Simulation summary

With PBEsol, we obtain for MnCoB4 in Pmm2, orthorhombic (-1.2% biaxial strain in the (001) plane) a longest Mn–X distance (X = first-shell neighbor) of 2.108 Å and a strain perpendicular to the (001) plane of 0.374 %.